{"compound": "wurtzite AlN", "space_group": "P63mc", "system": "Hf replacing Al next to Si replacing Al, charge 0, C1 symmetry, atom: the defect's Si, with 4 N as neighbours", "method": "DFT-r2SCAN", "highest single-atom vibrational wavenumber with all other atoms frozen [cm⁻¹]": 514, "single-atom vibrational frequency along the axis of intermediate stiffness with all other atoms frozen [cm⁻¹]": 486, "single-atom vibrational frequency in the softest direction with all other atoms frozen [cm⁻¹]": 350}
{"compound": "alpha-Al2O3", "space_group": "R-3c", "system": "Y on Al's site next to interstitial O, charge 0, C1 symmetry, atom: the defect's O, with 1 O, 1 Al and 1 Y as neighbours", "method": "DFT-r2SCAN", "highest single-atom vibrational wavenumber with all other atoms frozen [cm⁻¹]": 873, "single-atom vibrational frequency along the axis of intermediate stiffness with all other atoms frozen [cm⁻¹]": 644, "single-atom vibrational frequency in the softest direction with all other atoms frozen [cm⁻¹]": 388}
{"compound": "hexagonal GaN", "system": "P replacing N next to F in an interstitial position, charge +3, C1 symmetry, atom: the defect's P, with 2 N and 5 Ga as neighbours", "method": "DFT-r2SCAN", "remark": "the structure may be metastable in r2SCAN", "highest single-atom vibrational wavenumber with all other atoms frozen [cm⁻¹]": 517, "single-atom vibrational frequency along the axis of intermediate stiffness with all other atoms frozen [cm⁻¹]": 478, "single-atom vibrational frequency in the softest direction with all other atoms frozen [cm⁻¹]": 424}